{"compound": "ZnIn2SnP4", "space_group": "I-42m, #121", "system": "substitutional Mg on the In site (MgIn)", "method": "hybrid DFT (HSE06)", "acceptor ionization energy (0/-1) [eV]": 0.03, "E_CBM - E(0/-1) [eV]": 1.42}